Calculated properties

| compound | space group | case | theory | remark | result | observed |
|---|---|---|---|---|---|---|
| AlYBa2O5 | P2_1/c, monoclinic | 600 K | DFT-r2SCAN | - | lattice thermal conductivity along the a axis within a single 100 nm grain 1.1 W m-1 K-1; κL ∥ b (within one 100 nm grain) 1.3 W m-1 K-1; intragrain lattice thermal conductivity along c for a grain size of 100 nm 1.0 W m-1 K-1 | - |
| MoLuO4 | C2/c, monoclinic | - | r2SCAN+U | without LO-TO splitting | top zone-centre optical mode 808 cm^-1 | - |
| CuMg2V2O8 | P21/c | at 600 K | DFT-r2SCAN | - | lattice contribution to the thermal conductivity parallel to a 3.2 W m-1 K-1; lattice contribution to the b-axis thermal conductivity 3.4 W m-1 K-1; lattice thermal conductivity along the c axis 3.1 W m-1 K-1 | - |
| chalcopyrite AgAlS2 | I-42d | - | DFT-r2SCAN | - | Eg (r2SCAN, 300 K) 2.26 eV | band gap = 3.13 eV (chalcopyrite) |
| PZT 75/25 | Cm, monoclinic | negative charge carriers (e⁻) | r2SCAN with spin–orbit coupling | - | peak relaxation-time-normalized power factor at room temperature 6.7 ×10¹⁰ W/(m K² s); peak relaxation-time-normalized power factor at 600 K 16 ×10¹⁰ W/(m K² s); peak relaxation-time-normalized power factor at 900 K 20 ×10¹⁰ W/(m K² s) | - |
| Sn2Bi2Se5 | P-3m1, trigonal | holes | r2SCAN with spin–orbit coupling | The undoped crystal's own electrons and holes change the coefficient by 10 μV/K or more up to 10¹⁹ per cm³ at 300 K, up to 10²⁰ at 600 K and up to 10²⁰ at 900 K, and the second set's often at heavier doping and lower temperature too. Those values hang on the gap, and on giving electrons and holes the same relaxation time. r2SCAN usually makes a gap too narrow. HSE06 gives these bands a gap of 0.14 eV | S (300 K, doping 1e+18 cm⁻³) 120 μV/K; S (300 K, doping 1e+19 cm⁻³) 220 μV/K; S (300 K, doping 1e+20 cm⁻³) 168 μV/K; S (300 K, doping 1e+21 cm⁻³) 64 μV/K | - |
| InSrAsO | P6_3mc, hexagonal | - | DFT-r2SCAN | - | highest infrared-active longitudinal optical mode frequency 558 cm^-1 | - |
| In2SeS | P3m1, trigonal | negative charge carriers (e⁻) | r2SCAN with spin–orbit coupling | The undoped crystal's own electrons and holes change the coefficient by 10 μV/K or more up to 10¹⁸ per cm³ at 900 K, and the second set's often at heavier doping and lower temperature too. Those values hang on the gap, and on giving electrons and holes the same relaxation time. r2SCAN usually makes a gap too narrow. HSE06 gives these bands a gap of 1.04 eV | S (600 K, doping 1e+18 cm⁻³) -408 μV/K; S (600 K, doping 1e+19 cm⁻³) -225 μV/K; S (600 K, doping 1e+20 cm⁻³) -129 μV/K | - |
| Ga4GeS7 | Pc, monoclinic | - | DFT-r2SCAN | without LO-TO splitting | top zone-centre optical mode 411 cm^-1 | - |
| Cs2TeI6 | Fm-3m | electrons | HSE06 with spin–orbit coupling | - | S (600 K, doping 1e+18 cm⁻³) -545 μV/K; S (600 K, doping 1e+19 cm⁻³) -348 μV/K; S (600 K, doping 1e+20 cm⁻³) -165 μV/K; S (600 K, doping 1e+21 cm⁻³) -37 μV/K | - |
| ZnAl2S4 | Fd-3m | at 600 K | DFT-r2SCAN | - | median free path ℓ of the phonons that carry heat 52 nm; median heat-carrier speed 3.8 km s⁻¹; median lifetime of heat-carrying phonons 11 ps | - |
| Nb2Si2O12S | Cc, monoclinic | - | DFT-r2SCAN | - | elastic stiffness C44 44.8 GPa; elastic stiffness C55 45.9 GPa; elastic stiffness C66 52.3 GPa; elastic stiffness C15 -2.6 GPa; elastic stiffness C25 -15.5 GPa; elastic stiffness C35 -10.0 GPa | - |